crystal & space group & method & result \\
\hline
orthorhombic Sr$_2$Pt$_8$As & Amm2 & r2SCAN meta-GGA & R(450 nm) 55 %; R(550 nm) 60 %; R(633 nm) 63 %; R(650 nm) 63 % \\
tetragonal SrAu$_2$Ga$_2$ & I4/mmm & r2SCAN meta-GGA & plasma energy ħω_p 5.85 eV; rms Fermi velocity ⟨v_F²⟩^(1/2) 7.89 ×10⁵ m/s; ρ$_0$ × λ 12.0 ×10⁻¹⁶ Ω m²; smallest principal plasma frequency 5.77 eV; maximum plasma frequency 5.89 eV; product of resistivity and electron mean free path along the most favourable axis 11.2 ×10⁻¹⁶ Ω m² \\
AcBrF2 & Cmcm & HSE06 hybrid DFT & calculated band gap E$_g$ 6.10 eV \\
monoclinic Cs$_2$RbUS$_4$ & P2/m & r2SCAN+rVV10 & convex hull distance ΔE$_{hull}$ 33 meV atom⁻¹; cohesive energy of the solid 4.16 eV/atom; crystal density 4.52 g/cm³; formation energy with SOC -1.583 eV/atom \\